Simulation summary

BCl₂OCH₃ + CH₃OH → BCl(OCH₃)₂ + HCl (gas-phase protonolysis) by ωB97X-D3(BJ) → activation entropy at 298 K and 1 bar relative to the separated reactants on the singlet surface -170.8 J/(mol K), change in zero-point energy on going from the free reactants to the singlet transition state -1.7 kJ/mol
Hf(N(CH₃)₂)3(SiH₃) + SiH₃N(CH₃)₂ product channel of the gas-phase Hf(N(CH₃)₂)4 + Si₂H₆ reaction by ωB97X-D3(BJ) → activation entropy at 298 K and 1 bar relative to the separated reactants on the singlet surface -224.6 J/(mol K), change in zero-point energy on going from the free reactants to the singlet transition state 17.3 kJ/mol
the gas-phase abstraction SiH3N(CH3)2 + O → SiH3N(CH2)(CH3) + OH by ωB97X-D3(BJ) → entropy of activation at 298 K and 1 bar relative to the separated reactants on the triplet path -110.9 J/(mol K), vibrational zero-point energy of the triplet transition state relative to that of the isolated reactants -5.8 kJ/mol
the gas-phase protolysis Ru(Me-amd)2(CO)2 + HCOOH → Ru(Me-amd)(HCOO)(CO)2 + HMe-amd, HMe-amd: N,N'-dimethylacetamidine, Me-amd: N,N'-dimethylacetamidinate by ωB97X-D3(BJ) → activation entropy at 298 K and 1 bar relative to the separated reactants on the singlet surface -195.3 J/(mol K), change in zero-point energy on going from the free reactants to the singlet transition state 4.3 kJ/mol
the gas-phase addition OsO4 + GeH4 → OsO2(GeH3O)(OH) by ωB97X-D3(BJ) → activation entropy at 298 K and 1 bar relative to the separated reactants on the singlet surface -126.0 J/(mol K), change in zero-point energy on going from the free reactants to the singlet transition state -0.2 kJ/mol
gas-phase ligand exchange Rh(hfac)(CO)2 + SiH2Cl2 → RhCl(CO)2 + SiH2ClOC(CF3)(CHC(CF3)(O)), hfac: hexafluoroacetylacetonate by ωB97X-D3(BJ) → activation entropy at 298 K and 1 bar relative to the separated reactants on the singlet surface -178.9 J/(mol K), change in zero-point energy on going from the free reactants to the singlet transition state 2.3 kJ/mol
the gas-phase ligand exchange Pt(MeCp)(CH3)3 + SiCl4 → Pt(MeCp)(CH3)2Cl + SiCl3CH3 by ωB97X-D3(BJ) → activation entropy at 298 K and 1 bar relative to the separated reactants on the singlet surface -186.9 J/(mol K), change in zero-point energy on going from the free reactants to the singlet transition state 3.3 kJ/mol
gas-phase insertion Ti(CH3)2Cp2 + SiF2 → Ti(SiF2CH3)(CH3)Cp2 by ωB97X-D3(BJ) → activation entropy at 298 K and 1 bar relative to the separated reactants on the singlet surface -185.9 J/(mol K), change in zero-point energy on going from the free reactants to the singlet transition state 8.9 kJ/mol
gas-phase protolysis Rh(CH2CHCHCH2)Cp + CH3C(O)OH → Rh(CH2CHCHCH2)(CH3C(O)O) + CpH by ωB97X-D3(BJ) → activation entropy at 298 K and 1 bar relative to the separated reactants on the singlet surface -175.1 J/(mol K), change in zero-point energy on going from the free reactants to the singlet transition state -13.3 kJ/mol
Pt(CH₂CHCH₂)₂ + CH₃SH → Pt(CH₂CHCH₂)(CH₃S) + CH₃CHCH₂ (gas-phase protonolysis) by ωB97X-D3(BJ) → activation entropy at 298 K and 1 bar relative to the separated reactants on the singlet surface -162.7 J/(mol K), change in zero-point energy on going from the free reactants to the singlet transition state -3.4 kJ/mol
formation of NbF₄ and GeH₃F from NbF₅ and GeH₃ via gas-phase abstraction by ωB97X-D3(BJ) → entropy of activation at 298 K and 1 bar (doublet pathway, from separated reactants) -148.1 J/(mol K), ZPE correction to the doublet barrier height measured from the isolated reactants 6.9 kJ/mol
formation of SiH₂Cl and GeH₃Cl from SiH₂Cl₂ and GeH₃ via gas-phase abstraction by ωB97X-D3(BJ) → entropy of activation at 298 K and 1 bar (doublet pathway, from separated reactants) -146.2 J/(mol K), ZPE correction to the doublet barrier height measured from the isolated reactants 5.9 kJ/mol
Al(C₂H₅)₃ + CH₃CH₂OH → Al(CH₃CH₂O)(C₂H₅)₂ + C₂H₆ (gas-phase protonolysis) by ωB97X-D3(BJ) → activation entropy at 298 K and 1 bar relative to the separated reactants on the singlet surface -181.8 J/(mol K), change in zero-point energy on going from the free reactants to the singlet transition state -1.4 kJ/mol
the gas-phase protolysis Pt(CH3)2(CO)2 + CH3OH → Pt(CH3O)(CH3)(CO)2 + CH4 by ωB97X-D3(BJ) → activation entropy at 298 K and 1 bar relative to the separated reactants on the singlet surface -171.5 J/(mol K), change in zero-point energy on going from the free reactants to the singlet transition state -9.1 kJ/mol
gas-phase protolysis Ni(CH2CHCH2)Cp + PH3 → Ni(CH2CHCH2)(PH2) + CpH by ωB97X-D3(BJ) → activation entropy at 298 K and 1 bar relative to the separated reactants on the singlet surface -152.8 J/(mol K), change in zero-point energy on going from the free reactants to the singlet transition state -0.8 kJ/mol